DFT results

Within DFT-PBEsol, ZrNb2VN4 [P2/m] (spins alternating (010) planes) (remark: doubtful: differences from other cells or methods may come from unequal k-meshes, smearings or other settings) is found to have an energy difference E − EFM (reference initialized as FM) of -8.34 meV per V atom. Within DFT-HSE06, Cd3Sn2Se2Te3 [#12] ((001) plane strained biaxially by +1.5%, remaining dimensions unchanged) is found to have an average DOS within approximately ±0.2 eV of the Fermi level of 0.029 states/eV per atom, a strain energy per atom of 3.262 meV atom⁻¹ and a mean biaxial stress (tension positive) of 1.202 GPa. CsNa2TaTeSe3 [Cm] was studied in LAK, where its calculated direct gap Eg,dir equals 2.184 eV. Within MEAM (force field), MnFe3 [#51] ([100] axis strained by +4.5%, remaining dimensions unchanged) is found to have a strain energy per atom of 18.94 meV atom⁻¹ and an axial stress under uniaxial loading (tensile positive) of 10.81 GPa. Within DFT-r2SCAN, Mn3Pt7 [#12] (-3% [010] uniaxial strain) is found to have a cell parameter a of 14.39 angstrom, a lattice constant b of 3.811 angstrom, a cell length c of 5.577 angstrom, a mass density of 17.00 g/cc, an average nearest-neighbor distance ⟨dNN⟩ of 2.709 angstrom and a shortest Pt–neighbor distance in the first coordination shell of 2.692 angstrom. Within DFT-r2SCAN, Al2PSb [#1] is found to have an E_f of -0.43 eV atom⁻¹. Within PET-OMat-S (machine-learned potential), MoMnPt4Al2 [#99] is found to have an E_f of -0.55 eV atom⁻¹. Within MS0, NbMoMgC [P-3m1] is found to have an E_f of -0.08 eV atom⁻¹. Within DFT-HSE06, BaTiO3 [Amm2] is found to have a distance from barium to the furthest atom in its first coordination sphere of 2.996 angstrom. Within PET-MAD-S 1.6 (machine-learned potential), L12 Pt3Al is found to have an atomic volume of 14.8 A^3/atom. Hf2RuAl3 [#194] was studied in rSCAN, where its average DOS within approximately ±0.4 eV of the Fermi level equals 0.671 states/eV per atom. Within DFT-r2SCAN, Sr6ZnAl [#47] is found to have an atomic volume of 42.6 A^3/atom. Within HISS, YRuPO [#129] ((001) plane strained biaxially by +1%, remaining dimensions unchanged) is found to have a calculated bandgap of 0.00 eV. SmMnGe [#129] was studied in PBEsol+DMFT, where its largest screened d-shell local moment in the paramagnetic phase equals 2.482 μB and its instantaneous d-shell moment (maximum over sites) equals 2.970 μB. Ga4Se3S [#186] (-1.2% [1-100] uniaxial strain) was studied in r²SCAN+D3(BJ), where its electron band mass equals 0.42 m0. Co3In2 [#164] was studied in DFT-HSE06, where its magnetic moment per atom equals 1.12 μ_B/atom.